Calculated properties

Calculations on V_O + S near the interface of a-HfO2 on a-SiO2 (1.2 Å into the a-HfO2 from interface 1) with HSE06 hybrid DFT (remark: one site in one model; the defect moves or rebonds away from this site; includes a wider rearrangement of the stack; this method missed its lab check) yield a trap energy ET − EV for the +4/0 transition, with respect to the a-HfO2 valence band of 2.10 eV.